First-principles data

r2SCAN run on Sb2Se2Te, two-dimensional structure (remark: doubtful) finished: ionization energy = 5.13 eV
r2SCAN run on tin disulfide (SnS2), two-dimensional structure, +3% biaxial strain in its plane finished: ionization energy = 7.31 eV
PBE0@PBE run on WMo2S4TeSe, two-dimensional structure, -3% biaxial strain in its plane (remark: doubtful) finished: ionization energy = 5.45 eV
r2SCAN run on PbTe, sheet finished: ionization energy = 4.70 eV
PBE run on Bi2Te3, sheet, +2.25% biaxial strain in its plane finished: ionization energy = 5.53 eV
PBEsol run on BiSbSe3, two-dimensional structure, +2.4% biaxial strain in its plane finished: ionization energy = 5.65 eV
WC run on SnPt2S6, two-dimensional structure finished: ionization energy = 6.46 eV
PBE run on SnBiSbSe4, sheet (remark: doubtful) finished: ionization energy = 5.51 eV
HSE06@PBE run on TlGaSSe, two-dimensional structure (remark: doubtful) finished: ionization energy = 6.07 eV
HSE06@PBE run on PtO2, sheet, +1.6% biaxial strain in its plane finished: ionization energy = 8.01 eV
r2SCAN run on TaReS2Se2, two-dimensional structure finished: ionization energy = 5.57 eV
HSE06@PBE run on HfZrS4, two-dimensional structure, +1.6% uniaxial strain along a shortest lattice vector finished: ionization energy = 6.88 eV
PBEsol run on Sn3SSe5, two-dimensional structure (remark: doubtful) finished: ionization energy = 6.16 eV
PBE run on TiSnS4, sheet, on the lattice of ZrSnS4 finished: ionization energy = 6.60 eV
HSE06 run on WSSe, two-dimensional structure, +0.75% biaxial strain in its plane (remark: doubtful) finished: ionization energy = 6.15 eV
PBE run on ZrPtS4, two-dimensional structure, -0.8% uniaxial strain along a shortest lattice vector finished: ionization energy = 6.06 eV
LDA run on Bi3Sb3SeS2Te6, two-dimensional structure, +1.6% biaxial strain in its plane (remark: doubtful) finished: ionization energy = 5.28 eV
PBEsol run on WMoS2Te2, two-dimensional structure, +1% biaxial strain in its plane (remark: doubtful) finished: ionization energy = 5.07 eV
PBEsol+SOC run on SnSSe, two-dimensional structure (remark: doubtful) finished: ionization energy = 6.26 eV
PBE run on MoSSe, sheet (remark: doubtful) finished: ionization energy = 5.27 eV
PBEsol run on PtSSe, two-dimensional structure (remark: doubtful) finished: ionization energy = 6.31 eV
PBEsol run on CPH6F, two-dimensional structure (remark: doubtful) finished: ionization energy = 6.76 eV
PBEsol run on ZrSSe, sheet, on the lattice of PtSSe finished: ionization energy = 5.58 eV
HSEsol run on copper(II) fluoride (CuF2), two-dimensional structure finished: ionization energy = 9.95 eV